[PBEsol ΔSCF on r2SCAN+rVV10 geometries] hydroxylated α-cristobalite SiO2(101) (single silanols, 4.9 OH/nm²), P atom (bonded to 5 F, and to O of the surface) of intact adsorbed PF5, surface concentration Γ = 0.61 nm⁻² (remark: not checked against measurements; at best metastable, as a reacted form is lower): P 2p3/2 XPS peak shift in binding energy, referenced to P with 5 bonded F neighbours in PF5 vapour = -1.91 eV
[PBEsol ΔSCF on r2SCAN+rVV10 geometries] clean NiAl(110) surface, P atom (bonded to 3 H, and to Ni of the surface) of intact adsorbed PH3, surface concentration Γ = 1.08 nm⁻² (remark: not checked against measurements): phosphorus 2p3/2 core-electron binding energy shift (ΔCEBE) from P bonded to 3 H in gaseous PH3, after addition of the work function of the surface without adsorbate = -1.37 eV
[PBEsol ΔSCF on r2SCAN+rVV10 geometries] clean Al(111), P atom (bonded to 3 H, and to Al of the surface) of intact adsorbed PH3, surface concentration Γ = 0.91 nm⁻² (remark: not checked against measurements): phosphorus 2p3/2 core-electron binding energy shift (ΔCEBE) from P bonded to 3 H in gaseous PH3, after addition of the work function of the surface without adsorbate = -1.68 eV
[PBEsol ΔSCF on r2SCAN+rVV10 geometries] amorphous HfO2 with 6.7 OH groups/nm², P atom (bonded to 3 H, and to Hf of the surface) of intact adsorbed PH3, surface concentration Γ = 0.84 nm⁻² (remark: not checked against measurements; one small patch, and a learned potential made the glass): P 2p3/2 XPS peak shift in binding energy, referenced to P with 3 bonded H neighbours in PH3 vapour = -1.17 eV